Simulation summary

Al(CH3CH(CH2)CH3)2(CH2CHCH2) adsorbed on Al/Ir-terminated IrAl(110) by rev-vdW-DF2 (remark: a pose with a barely broken bond is lower; some starts fell apart, so it may be short-lived) → d(Al_ads–Ir_surf), shortest 2.54 Å, minimum Al(ads)-Al(surf) bond distance 2.83 Å, d(C_ads–Al_surf), shortest 2.26 Å, d(C_ads–Ir_surf), shortest 2.21 Å, d$_{max}$(Al-C) within the adsorbate 2.23 Å, d$_{max}$(C-C) within the adsorbate 1.53 Å